DFT results

r²SCAN+U run on Tl2NiPu3O12 (space group P-1) finished: formation enthalpy = -1.98 eV atom⁻¹
r²SCAN+rVV10 run on C18H16F4N2 (space group P-1) finished: formation enthalpy = -0.22 eV atom⁻¹
r²SCAN run on La6PdAu2N (space group P21/c) finished: formation enthalpy = -0.81 eV atom⁻¹
r²SCAN run on TaNb4Si3 (space group I4/mcm) finished: formation enthalpy = -0.68 eV atom⁻¹